DFT results

| Compound | Symmetry | Functional | Result |
|---|---|---|---|
| C15H5BBr6F2N2 | No. 15 | r2SCAN+rVV10 | C–H nearest-neighbor distance 1.08 Å; C–N nearest-neighbor distance 1.34 Å; B–F nearest-neighbor distance 1.38 Å; nearest-neighbour spacing d(C–C) 1.39 Å; C–Br nearest-neighbor distance 1.85 Å |
| cobalt mercury selenocyanate | No. 82 | r²SCAN | C–N nearest-neighbor distance 1.16 Å; C–Se nearest-neighbor distance 1.79 Å; Co–N nearest-neighbor distance 1.92 Å; Hg–Se nearest-neighbor distance 2.71 Å |